| compound | symmetry | system | theory | remark | equilibrium activation energy Q for diffusion via Mo vacancies in the Mo-rich limit, measured from its lowest-energy site [eV] | C-rich equilibrium activation enthalpy of diffusion via V_Mo, with its most stable site as the zero of energy [eV] |
|---|---|---|---|---|---|---|
| orthorhombic Mo2C | #60 | Na in solid solution, element-rich limits at μi = μi(pure element) or where a vacancy formation energy reaches zero, other compounds neglected | RPBE on r²SCAN geometries | the same calculation in r2SCAN missed its lab check | 5.07 | 4.79 |